Computed values

With r²SCAN, we obtain for La3ONS2 [C2/m, No. 12] (for T = 600 K) a median mean free path (MFP) of heat-conducting phonons of 22 nm, a median group speed of heat-conducting phonon modes of 2.4 km/s and a median phonon lifetime (heat-carrying modes) of 8.4 ps.

With r²SCAN, we obtain for Li7NbO6 [R3, No. 146] (for T = 300 K) a median mean free path (MFP) of heat-conducting phonons of 19 nm, a median group speed of heat-conducting phonon modes of 4.4 km/s and a median phonon lifetime (heat-carrying modes) of 4.4 ps.